First-principles data

Within DFT-PBEsol, IrCoSi [P4/nmm] is found to have a D(E) averaged from about 0.2 eV below to about 0.2 eV above EF of 1.182 states/eV per atom.

LuCo2Ni [P4/mmm] was studied in DFT (r2SCAN) (remark: doubtful: it relaxed to a cell whose proportions differ from the given one's by over 8%), where its D(E) averaged from about 0.2 eV below to about 0.2 eV above EF equals 0.387 states/eV per atom, its mean Fermi velocity ⟨vF⟩ equals 4.032 10⁵ m/s, its degree of spin polarisation around EF equals -74.72 % and its maximum local spin moment equals 1.612 μ_B.

WMn2In [P4/mmm] was studied in PBEsol+SOC, where its D(E) averaged from about 0.2 eV below to about 0.2 eV above EF equals 0.922 states/eV per atom, its maximum local spin moment equals 0.488 μ_B and its maximum absolute local orbital moment equals 0.022 μ_B.

Within optB88-vdW, Y4SeTe5 [C2/m] is found to have a D(E) averaged from about 0.2 eV below to about 0.2 eV above EF of 0.172 states/eV per atom.

MnFe2Si3 [Cmmm] was studied in BEEF-vdW, where its D(E) averaged from about 0.2 eV below to about 0.2 eV above EF equals 0.583 states/eV per atom, its degree of spin polarisation around EF equals -54.01 % and its maximum local spin moment equals 1.717 μ_B.

Nb2PtNi3 [Pmm2] was studied in hybrid DFT (HSE06), where its D(E) averaged from about 0.2 eV below to about 0.2 eV above EF equals 0.455 states/eV per atom.

Within DFT (r2SCAN), Hf3Zr3PtSb2 [P-62m] is found to have a D(E) averaged from about 0.2 eV below to about 0.2 eV above EF of 0.557 states/eV per atom.

MnAl4 [I4/m] was studied in HSE12s, where its D(E) averaged from about 0.2 eV below to about 0.2 eV above EF equals 0.354 states/eV per atom, its degree of spin polarisation around EF equals -16.71 % and its maximum local spin moment equals 4.367 μ_B.